DFT results

With BEEF-vdW, we obtain for a (010)-oriented surface of CdHgSeTe (Pmc2$_{1}$) (7.7 Å thick layer) an ionisation energy of 5.3 eV.
With HSE06, we obtain for a substitutional Be impurity at the Pd site ($\mathrm{Be_{Pd}}$) in cubic PdSe$_{2}$ (1 of 8 replaced) (remark: doubtful: it includes the strain energy of another functional's geometry) an energy of substitution of 0.2 eV.
Calculations on the Ti-Mo compound Ti$_{3}$Mo (Fm$\bar{3}$m) with EAM (force field) yield an elastic Debye temperature θ$_{D}$ of 385.8 K. Experimentally, Ti0.75Mo0.25 (alloy, bcc (β), Im-3m) has a Debye temperature of 320 K (calorimetric, low-temperature specific heat).
Calculations on a (010)-oriented surface of lanthanum chromium selenide (LaCrSe$_{3}$) (Pnma) (3.9 Å thick layer) with r2SCAN yield an electron affinity χ of 5.1 eV.
Calculations on a substitutional Cr impurity at the Ca site ($\mathrm{Cr_{Ca}}$) in cubic CaF$_{2}$ (1 of 8 replaced) with PBEsol yield an energy of substitution of 6.2 eV.
Calculations on ScInS2 (R-3m) with r2SCAN yield an atomic volume of 23 Å^3/atom.
Calculations on the (110) surface of Rh4Pt (I4/m) (8.5 Å film) with PET-OMat-S (machine-learned potential) yield a surface energy γ of 2.4 J/m².
Calculations on a (110)-oriented surface of titanium cobalt germanide (TiCo$_{2}$Ge) (Fm$\bar{3}$m) (6.1 Å thick layer) with r2SCAN (remark: doubtful) yield a DOS near E$_{F}$ (about ±0.2 eV) of 0.568 states/eV per atom, a spin polarization near the Fermi level of -11.46 % and a largest atomic spin magnetic moment of 1.183 Bohr magnetons.
Calculations on a (100)-oriented surface of europium rhodium silicide (EuRhSi$_{3}$) (I4mm) (6.2 Å thick layer) with HSE06 yield a work function Φ of 4.0 eV.
With SevenNet-0 (machine-learned potential), we obtain for a neutral In-on-La antisite ($\mathrm{In_{La}}$) in La-Pd-In-Al compound La$_{2}$Pd$_{4}$InAl$_{3}$ (C222) (30-atom cell, μ$_{i}$ = μ$_{i}$(pure element)) (remark: doubtful: it relaxed to a cell whose proportions differ from the given one's by over 8%) a formation energy E$_{f}$ of 1.9 eV.
With PET-MAD-S 1.6 (machine-learned potential), we obtain for the neutral Ca vacancy ($\mathrm{V_{Ca}}$) in calcium platinum aluminum germanide (Ca$_{2}$Pt$_{3}$AlGe$_{4}$) (P$\bar{4}$m2) (30-atom cell, μ$_{i}$ = μ$_{i}$(pure element)) a formation energy E$_{f}$ of 3.5 eV.
With HSE06+D3, we obtain for a two-dimensional (2D) nanosheet of Hf$_{3}$S$_{2}$Se$_{2}$Te$_{2}$ (C2) (2L) a calculated band gap E$_{g}$ of 0.9 eV.